First-principles data

| crystal | system | method | remark | result |
|---|---|---|---|---|
| unsupported (001) nanosheet of 3 cation layers taken from the Pbcn polymorph of GeO2 (isostructural with α-PbO2) | hkl relative to a 4.3 Å × 5.3 Å × 4.8 Å cell, unpassivated | r²SCAN on r²SCAN+rVV10 geometries | not checked against measurements | energy of the crystal that it was cut from relative to the bulk rutile (P42/mnm) phase 108.8 meV per cation |
| CH3CHCHC(CH3)O/Al3Sc(111) with mixed Al/Sc termination | - | detailed balance with unit sticking on optB88-vdW//rev-vdW-DF2 | the same calculation in rev-vdW-DF2 missed its lab check on binding energies | log10 of the desorption rate constant in s⁻¹ (200 °C) -5.1; log10 of the desorption rate constant in s⁻¹ (300 °C) -0.9; log10 of the desorption rate constant in s⁻¹ (400 °C) 2.0 |
| TiF4 adsorbate on a clean TiN(100) substrate | associative (non-dissociative) adsorption at 0.86 nm⁻² | vdW-DF2 | the same calculation in r2SCAN+rVV10 missed its lab check | adsorption energy (negative if bound) -3.02 eV |
| amorphous In-Ga-Zn oxide (In:Ga:Zn = 2:1:2) | In atom (bonded to 6 O; 3.56 Å from the defect) at an O vacancy holding one H (charge +1; as H on metal; the missing O was bonded to 1 In, 1 Ga and 2 Zn; nearest metals Zn at 2.0 Å, Zn at 2.0 Å, Ga at 2.2 Å, In at 2.9 Å and Zn at 3.1 Å) | r2SCAN | such values missed their lab check, which had only other elements; a learned potential made the glass; includes a lasting rearrangement of the glass | quadrupole coupling C_Q of ¹¹⁵In 232 MHz; field-gradient asymmetry η 0.50 |
| the gas-phase reaction Al(CH3CH2CH2CH2)(CH3)2 → Al(C2H5)(CH3)2 + C2H4 | - | r²SCAN+rVV10//PBE0-D3(BJ) | not checked against measurements | reaction enthalpy at 298 K 112.5 kJ/mol |
| interstitial H in amorphous In-Ga-Zn oxide (In:Ga:Zn = 2:2:1) | charge +1, as a hydroxyl whose O is bonded to In at 2.18 Å, In at 2.23 Å, In at 2.32 Å, with the next O 1.58 Å from H | r2SCAN | a learned potential made the glass; this method's wavenumbers just missed their lab check | harmonic O-H stretch wavenumber 2808 cm-1; O-H bond length 1.013 Å; Bader charge of H 0.63 e |
| initially bare Al(111), after adsorbing 10.9 Cl per nm² | removal of one surface atom as AlCl2(g), 0.83 nm² cell | r²SCAN+rVV10 | not checked against measurements; a rebuilt layer, which a real surface needn't reach; an upper bound | removal energy (at the easiest site found, with any ligands taken from the surface) 2.49 eV |
| an adlayer of atomic Co on Al/Co-terminated CoAl(110) | 0.91 nm² cell | rev-vdW-DF2 | not checked against measurements; at best metastable in rev-vdW-DF2; lies above a mixture of thinner and denser layers in rev-vdW-DF2 | mean formation energy per adsorbate (18.6 per nm², against Co(s)) 0.36 eV |
| SiCl2SiCl3 adsorbed on Si-terminated CoSi2(111) precovered with 2.0 Co(Cp) per nm² | 1.49 nm² of surface per periodic cell | RPBE//rev-vdW-DF2 | the same calculation in rev-vdW-DF2 missed its lab check on clean surfaces; the clean surface's cell may differ in width | change in adsorption energy from the clean surface (positive if weaker) 0.43 eV |
| atomic chlorine on the bare Cu(110) surface | 0.93 adsorbates per nm² | r²SCAN+rVV10 | this method missed its lab check | adsorption energy (negative if bound) -3.88 eV; adsorption energy (against half a free Cl2 molecule) -2.57 eV |
| gaseous GeBr | name: bromogermylidyne radical | ωB97M-V without VV10//ωB97X-D3(BJ) | not checked against measurements | mean static electronic polarizability 8.77 Å³ |
| gas-phase dissociative ionization e⁻ + W(NMe2) → W + NMe2⁺ + 2 e⁻ | - | B2GP-PLYP-D3(BJ)//ωB97X-D3(BJ) | not checked against measurements; includes a large, rough spin-orbit shift; a ground state's spin is unsure; the ion is taken intact, though it has a lower isomer | thermochemical threshold energy at 0 K 12.57 eV |
| gallium zinc oxide (amorphous, 1 Ga per 2 Zn) | O atom (bonded to 2 Ga and 1 Zn; 2.92 Å from the defect) at an O vacancy holding two H (charge 0; as two H on metals; the missing O was bonded to 2 Ga and 1 Zn; nearest metals Ga at 1.8 Å, Zn at 2.0 Å, Zn at 2.5 Å, Zn at 2.6 Å and Zn at 3.5 Å) | r2SCAN | such values missed their lab check; a learned potential made the glass; includes a lasting rearrangement of the glass | quadrupole coupling C_Q of ¹⁷O 5.26 MHz; field-gradient asymmetry η 0.44 |
| V_Zn–2H near the a-HfO2/a-InGaZn4O7 interface | within non-crystalline InGaZn4O7, 2.2 Å from interface no. 1 | r2SCAN | one site in one model; the defect moves or rebonds away from this site; includes a wider rearrangement of the stack; not checked against measurements | binding energy (positive if bound) relative to 2 free H atoms (charge 0 before and after) 8.91 eV |
| the aqueous cleavage of the Si-O bond of Si(OH)3-OSi(OH)3 (a cluster model of SiO2) by water (helped by HF) | 3 further explicit waters, etchant at 1 mol/L, associative path | PBE0-D3(BJ)/SMD//B3LYP-D4 | this method missed its lab check | Gibbs energy barrier at 25 °C (largest rise from the reactants or any minimum reached first) 82.4 kJ/mol; log10 of the Eyring rate per bond in s⁻¹ (25 °C, 1 mol/L of etchant) -1.6 |
| Si(110) (rest of the surface covered with H) | reaction GeH3SiH3(g) → GeH2SiH3* + H* (dissociative adsorption) at two bonded surface atoms (bare Si and bare Si), calculated in a cell of 1.25 square nanometers | transition-state theory on HSE06-D3(BJ)//r²SCAN+rVV10 with a ωB97M-V cluster correction | r2SCAN+rVV10 missed its lab check on barriers | log10 of the rate constant of crossing the barrier in s⁻¹ (from the adsorbed state, 800 °C) 10.4; log10 of the rate constant of crossing the barrier in s⁻¹ (from the adsorbed state, 1000 °C) 10.8 |
| reaction Ru(C6H6)(chd)* + O* → Ru(C6H6)* + cyclo[CH(O)CH2CH2CHCHCH]* on Ru(10-15) | chd: 1,3-cyclohexadiene | RPBE//rev-vdW-DF2 | only an estimate, as no saddle converged | activation barrier from the separately adsorbed reactants 1.81 eV |
| gaseous TeOCl2 | name: dichlorooxotellurium | binary-encounter-Bethe (BEB) theory on Hartree-Fock orbitals with an ωB97M-V threshold | not checked against measurements | electron-impact ionization rate coefficient (Maxwellian electrons, kT = 2 eV) 1.6e-16 m³/s; electron-impact ionization rate coefficient (Maxwellian electrons, kT = 3 eV) 1.6e-15 m³/s; electron-impact ionization rate coefficient (Maxwellian electrons, kT = 5 eV) 1.2e-14 m³/s; electron-impact ionization rate coefficient (Maxwellian electrons, kT = 10 eV) 7.2e-14 m³/s |
| indium zinc oxide (amorphous, 1 In per 3 Zn) | O atom (neighbours Zn at 1.94 Å (which has 3 O), Zn at 1.94 Å (4 O), Zn at 2.01 Å (5 O), Zn at 2.18 Å (5 O); 2.71 Å from the defect) at an O vacancy holding two H (charge +1; as two H on metals; the missing O was bonded to 1 In and 3 Zn; nearest metals Zn at 1.9 Å, Zn at 2.1 Å, Zn at 2.2 Å, In at 2.4 Å and Zn at 3.0 Å) | LAK on r²SCAN geometries | a learned potential made the glass; the structure isn't a minimum in HSE06; this form is never the stable one in HSE06 | isotropic ¹⁷O hyperfine coupling -10.8 MHz; principal ¹⁷O hyperfine value (smallest in size) 0.4 MHz; principal ¹⁷O hyperfine value (middle in size) 0.7 MHz; principal ¹⁷O hyperfine value (largest in size) -33.7 MHz |
| Al(CH3)3 adsorbed on the Al-terminated RuAl(100) surface precovered with 14.9 Al atoms/nm² | 1.07 nm² of surface per periodic cell | rev-vdW-DF2 | an adsorbed state may be short-lived; the layer is metastable | shortest bond from adsorbate Al to surface Al 3.04 Å; longest Al-C bond length within the adsorbate 2.00 Å |
| N on Se's site in free-standing monolayer 1T-HfSe2 | - | HSE06 | depends on the cell's size; a lower bound, as the guest's own compounds aren't counted; not checked against measurements | formation energy when neutral (Hf-rich, with N from N2 gas) -1.25 eV; formation energy when neutral (Se-rich, with N from N2 gas) 1.07 eV |
| gallium zinc oxide (amorphous, 1 Ga per 5 Zn) | Zn atom (bonded to 4 O; 2.60 Å from the defect) at interstitial H (charge +1; as a hydroxyl; nearest metals Zn at 2.6 Å, Zn at 2.7 Å, Zn at 2.8 Å, Zn at 3.0 Å and Zn at 3.0 Å) | r2SCAN | such values missed their lab check; a learned potential made the glass; includes a lasting rearrangement of the glass | quadrupole coupling C_Q of ⁶⁷Zn -22.4 MHz; field-gradient asymmetry η 0.72 |
| La on Hf's site in a stack of monoclinic HfO2(001) between Ti3AlC(001) electrodes | 2.8 Å from the electrode's outer plane at interface 1, at a site bonded to 6 O, 7.5×10¹³ per cm² | r2SCAN | one site in one model; only its sign was checked against measurements | shift of the electron barrier (positive if the effective work function rises) 0.14 eV |
| gas-phase electron-impact dissociative ionization MgHCl + e⁻ → Cl⁺ + MgH + 2e⁻ | - | CCSD(T)//ωB97X-D3(BJ) | not checked against measurements | thermochemical threshold energy at 0 K 17.79 eV |